According to PBEsol ΔSCF on r2SCAN+rVV10 geometries, a C atom (in C5H12CuSi; bonded to 2 H, C and Cu) of the adsorbed product of the step O-H* + Cu(hfac)(vtms) → O-Cu(vtms)* + Hhfac (vtms = vinyltrimethylsilane) on hydroxylated m-HfO2(-111) slab with 2.3 singly coordinated and 2.3 bridge-bonded OH groups per nm² of surface (surface concentration Γ = 0.76 nm⁻²) (remark: its lab check passed, but had no case like this; the product may have lower forms) has a core-level C 1s binding energy (from the vacuum level of the adsorbate-free surface, calibrated to one measured line) of 289.86 eV.
At the HSE06 ΔSCF on r2SCAN+rVV10 geometries level, a C atom (in C4FeO4; bonded to O and Fe; one of 4 alike) of the adsorbed product of the step Fe(CO)5 → Fe(CO)4* + CO on hydroxylated α-cristobalite SiO2(101) (single silanols, 4.9 OH/nm²) (surface concentration Γ = 0.61 nm⁻²) (remark: its lab check passed, but had no case like this; the product may have lower forms; less sure, as electrons probably drifted into a level that the hole pulls down) shows a core-level C 1s binding energy (from the vacuum level of the adsorbate-free surface, calibrated to one measured line) of 292.72 eV.